optB86b-vdW on r2SCAN geometries gives La diffusing by the vacancy mechanism in tantalum disilicide [P6222] (replacing silicon, with a silicon-site vacancy as its partner) (remark: the same calculation in r2SCAN missed its lab check) an activation energy for diffusion with a frozen-in vacancy concentration of 0.05 eV.
ωB97M-V/SMD//B3LYP-D4 predicts that H2O2 oxidation of the Ge–Ge linkage of GeH(GeH3)2-GeH3 (a molecular model of germanium) in water (concerted oxidation with 3 additional explicit waters, etchant concentration 1 mol L⁻¹) (remark: this method missed its lab check; ωB97M-V's barriers for Ge and SiGe are far above those from measured etch rates) has a per-bond log10 TST rate (rate in s⁻¹) for 1 M etchant at T = 25 °C of -17.9 and a decimal logarithm of the second-order Eyring rate coefficient per bond in dm³ mol⁻¹ s⁻¹ at 25 °C and infinite dilution of -17.9.
r2SCAN predicts that the SnS-type SnTe monolayer (at +2% strain along the zigzag axis with the other axis held, in a form that is relaxed from a start with the two planes slid opposite ways, and the metals close together between the chalcogens, on the polar form's lattice) (remark: not checked against measurements) has a total-energy difference E − E(polar) of 170.40 meV per 4-atom cell.
PBEsol ΔSCF on r2SCAN+rVV10 geometries predicts that an N atom (in C8H24N4Ta; bonded to 2 C and Ta, and to Hf of the surface) of the adsorbed product of the step O-H* + Ta(NMe2)5 → O-Ta(NMe2)4* + HNMe2 on amorphous HfO2 with 6.7 OH per nm² (coverage 0.84 per nm²) (remark: not checked against measurements; one small patch, and a learned potential made the glass; the product may have lower forms) has a shift of the N 1s binding energy relative to N bonded to 2 C and Ta in gaseous Ta(NMe2)5, mean over 5 alike atoms of -0.07 eV.
r2SCAN-D4//ωB97X-D3(BJ) gives an intermediate of the gas-phase ligand exchange Sc(Me-amd)Cp2 + SiH2Cl2 → ScCp2Cl + SiH2ClN(C(CH3)(NCH3))(CH3) (singlet, with both the old and the new bonds; Me-amd: N,N'-dimethylacetamidinate) (remark: not checked against measurements) a ΔH(298 K) relative to separated reactants of 0.1 kJ mol⁻¹.
HSE06 predicts that a Rh-on-Pb substitution in rocksalt lead(II) sulfide has a closest rhodium–sulfur distance, charge state +1 of 2.43 Å, a Rh off-site displacement, q = +1 of 0.01 Å, a closest rhodium–sulfur distance, charge state 0 of 2.47 Å, a Rh off-site displacement, q = 0 of 0.03 Å, a closest rhodium–sulfur distance, charge state -2 of 2.32 Å and a Rh off-site displacement, q = -2 of 1.49 Å.
RPBE ΔSCF on r2SCAN+rVV10 geometries predicts that an N atom (in C12H30N4W; bonded to C and W, and to Ta of the surface; one of 2 alike) of reacted W(NtBu)2(NMe2)2 (split into C10H24N3W (on N and Ta) and C2H6N (on Ta)) on uncovered, distorted (100) face of TaN in its cubic phase (surface coverage 0.65 nm⁻²) (remark: not checked against measurements; the thin slab distorts; the surface is metastable, as it has a lower form; the slab is probably too thin, so it may be 0.4 eV off; other products may be lower) has a core-level N 1s binding-energy shift (relative to N bonded to C and W in gaseous W(NtBu)2(NMe2)2, after adding the adsorbate-free surface's work function) of -1.12 eV.
HISS gives a vacant O site near the interface of SiO2 on the (110) surface of Si0.75Ge0.25 strained to Si (2-coordinated site (all Si) in amorphous SiO2, 2.4 Å away from interface 1) (remark: one site in one model; one charge is only metastable; not converged with the cell's size; the same calculation in HSE06 missed its lab check) a Fermi level position above the Si0.75Ge0.25 VBM where the stable charge state changes between +2 and 0 of -1.06 eV.
rev-vdW-DF2 predicts that dicobalt hexacarbonyl tert-butylacetylene adsorbed on bare Pt(111) (coverage 0.94 per nm², intact) (remark: partly dissociated, with a bond stretched by over 18%; at best metastable, as a reacted form is lower in r2SCAN+rVV10) has a shortest adsorbate–surface C–Pt distance of 1.98 Å.
HSE06 on r2SCAN geometries predicts that a Ga atom (bonded to 5 O at 1.87 to 2.01 Å) in amorphous InGaZnO_x (In/Ga/Zn molar ratio 1/3/2) (pristine, quenched model 6) (remark: such values missed their lab check; a learned potential made the glass) has a nuclear quadrupole coupling constant C_Q of ⁷¹Ga of 9.5 MHz.
PBEsol predicts that the band of the Si-O stretch of OH bonded to Hf and Si (one mode per cell) at the reacting site after the step Hf-O-H* + SiH(NMe2)3 → Hf-O-SiH(NMe2)2* + HNMe2 (earlier: HfCl4 binds at O-H and loses Cl as HCl, then H2O replaces the grafted group's Cl with OH, releasing HCl (three times)) on α-cristobalite SiO2(101) with 4.9 single silanols per nm² (1.6 nm² cell) (remark: such values missed their lab check in r2SCAN+rVV10; the product may have lower forms) has a harmonic normal-mode frequency of 831 cm-1.
PW6B95-D3(BJ) on a saddle from the learned potential OrbMol-v2 gives the gas-phase conversion of RhH(CO)4 to RhBr(CO)4 via protonolysis by HBr with release of H2 (remark: not checked against measurements; DFT didn't confirm this saddle) a saddle-point electronic energy on the singlet PES relative to the reactant asymptote of 117.0 kJ mol⁻¹.
DD-r2SCAN predicts that a pair made of a N-on-O substitution and an Y-on-Zr substitution in ordered Hf0.5Zr0.5O2 [Pc] (atomically ordered alloy, global-minimum geometry for each charge state q) (remark: the supercell may bias an open shell's anisotropy; not checked against measurements) has a dE_f/dε_∥ ((001) biaxial strain, tension positive, charge state +1, E_F = E_VBM) of -200 meV/% and a linear coefficient of E_f(ε) for uniaxial stress in the [100] direction, ε > 0 in tension, charge state +1, ε_F at the VBM of -12 meV/%.
transition-state theory on RPBE//r2SCAN+rVV10 predicts that the reaction H(g) + CH3* → CH4(g) (abstraction by a radical) at a surface Si atom at a step's edge on otherwise H-passivated 4H-SiC(000-1) surface with bilayer-high steps (H adsorbed on a neighbouring Si atom, 2.62 nm² slab cell) (remark: r2SCAN+rVV10 missed its lab check on barriers) has a log10 of the gas-surface reaction rate in s⁻¹ per free site at a reactant gas pressure of 1 Torr and 1100 °C of 2.8, a log10 of the gas-surface reaction rate in s⁻¹ per free site at a reactant gas pressure of 1 Torr and 1350 °C of 3.3 and a log10 of the gas-surface reaction rate in s⁻¹ per free site at a reactant gas pressure of 1 Torr and 1600 °C of 3.6.
PBEsol on rescaled r2SCAN geometries predicts that cleavage on the (100) plane of TaP [I41md] (NbAs-type structure, a cut that shares one atomic plane's atoms between the two sides, with P outermost on one side and Ta and P on the other) (remark: not checked against measurements; may be of another magnetic state) has a sum of the unrelaxed surface energies of the two cleavage faces (γ_1 + γ_2) of 6.57 J m⁻² and a maximum traction under rigid separation (estimated at the r2SCAN peak-traction opening) of 44.0 GPa.
RPBE//rev-vdW-DF2 gives the reaction AlH3(N(CH3)3)* → AlH2(N(CH3)3)* + H* on Al/Cu-terminated η2-CuAl(001) (axes b < c < a) an E_TS − E_IS, with the adsorbed reactant as initial state of 0.65 eV and a transition-state level on the energy profile, with the gas-phase reactant as zero of -0.65 eV.